Calculated properties

monoclinic Cs1 Li2 Rb1 Se4 Ti1 (P2, monoclinic) by r²SCAN+D3(BJ) → average volume per atom 28.8 Å³ per atom
tetragonal ordered V2Si0.25Ge0.75 (P422, tetragonal) by TM → average volume per atom 13.7 Å³ per atom